DFT results

PBEsol ΔSCF on r2SCAN+rVV10 geometries gives a surface O atom (bonded to H and Al, and to Sn of the adsorbate; 0.2 Å below the adsorbate-free surface's top heavy atom) beside intact adsorbed SnCl4 on non-crystalline Al2O3 carrying 7.2 OH per nm² of surface (adsorbed at an areal density of 0.90/nm²) (remark: its lab check passed, but had no case like this; one small patch, and a learned potential made the glass; the surface is metastable, as it has a lower form) a core-level O 1s binding energy (from the vacuum level of the adsorbate-free surface, calibrated to one measured line) of 537.42 eV and a core-level O 1s binding-energy shift (relative to the substrate's own line) of 1.38 eV.

r2SCAN meta-GGA predicts that a vacancy on the oxygen sublattice neighboring a substitutional fluorine impurity at the oxygen site (V_O–F_O) in zircon-type hafnium(IV) silicate (lowest-energy configuration for each charge state) (remark: not checked against measurements) has a lowest principal value of the elastic dipole (positive if it expands the crystal) (charge -1, Fermi level at the valence band top) of -4.3 eV, a middle principal value of the elastic dipole (positive if it expands the crystal) (charge -1, Fermi level at the valence band top) of -1.1 eV and a highest principal value of the elastic dipole (positive if it expands the crystal) (charge -1, Fermi level at the valence band top) of 3.3 eV.

rev-vdW-DF2 gives atomic Nb adlayer on Si-terminated NbSi2(10-12) (A = 1.53 nm²) (remark: the surface itself rearranges; lies above a mixture of thinner and denser layers in rev-vdW-DF2; may be far too high, as forms that rebuild the surface were set aside) a work function (3.9 per nm²) of 3.92 eV, a mean Bader charge per adsorbate (3.9 per nm²) of 0.60 e, a work function (9.1 per nm²) of 3.96 eV, a mean Bader charge per adsorbate (9.1 per nm²) of 0.39 e, a work function (10.4 per nm²) of 3.99 eV and a mean Bader charge per adsorbate (10.4 per nm²) of 0.34 e.

r2SCAN+rVV10 gives polar orthorhombic (Pca21) ZrO2 with Ce on 6.25% of the cation sites ((111) thin film under -2% biaxial strain, one quasirandom Zr30Ce2O64 supercell) a density of 6.233 g/cm³ and an effective polar phonon frequency of 308 cm-1.

scalar-relativistic r2SCAN predicts that an isolated pair of neutral Si and Sr atoms (lowest electronic state found, spin-unrestricted) has a net number of unpaired spins (0.5 Å apart) of 2, a net number of unpaired spins (0.6 Å apart) of 0.00, a net number of unpaired spins (0.7 Å apart) of 2, a net number of unpaired spins (0.8 Å apart) of 4, a net number of unpaired spins (0.9 Å apart) of 4 and a net number of unpaired spins (1 Å apart) of 0.00.

HSE06-D3(BJ)//r2SCAN+rVV10 with a CCSD(T) cluster correction predicts that the etch step (*Si)(*SiH)2SiH + NH3(g) → (*SiH)2SiH(NH2) + *SiH (NH3 breaking the Si-Si back bond) on Si(110), with one H on each top Si atom (1.25 nm² cell) (remark: r2SCAN+rVV10 missed its lab check on barriers) has an activation barrier (from the adsorbed state) of 1.35 eV, a transition-state energy (relative to the separated reactants) of 1.22 eV, a reverse barrier of 0.97 eV and an overall barrier (largest rise from any state to a later one) of 1.35 eV.

r2SCAN+rVV10 gives tetragonal (P42/nmc) ZrO2 with Al on 6.25% of the cation sites and Ta on 6.25% of the cation sites (clamped to the polar phase's (001) plane at +2% biaxial strain, in its own lowest orientation, one quasi-random Zr28Al2Ta2O64 cell) (remark: the tetragonal cell is distorted, and is tetragonal only on average) a mean Bader charge of Al of 2.59 e, a mean Bader charge of Zr of 2.69 e, a mean Bader charge of Ta of 3.03 e and a mean Bader charge of O of -1.35 e.

r2SCAN + Boltzmann transport with electron-phonon scattering gives SrPb (No. 63) (with b the longest axis and c the shortest) (remark: this method missed its lab check on Hall coefficients for a constant mean free path; so anisotropic that a polycrystal's value can lie far from the mean) an ordinary weak-field Hall coefficient at 295 K (negative if electron-like) (field along a) of -19.3 ×10⁻¹⁰ m³/C, an ordinary weak-field Hall coefficient at 295 K (negative if electron-like) (field along b) of 16.0 ×10⁻¹⁰ m³/C, an ordinary weak-field Hall coefficient at 295 K (negative if electron-like) (field along c) of -3.40 ×10⁻¹⁰ m³/C, an ordinary weak-field Hall coefficient at 295 K (negative if electron-like) (averaged over directions) of -2.21 ×10⁻¹⁰ m³/C and a phonon-limited Hall mobility at 295 K (from the means over directions) of 6.0 cm²/(V s).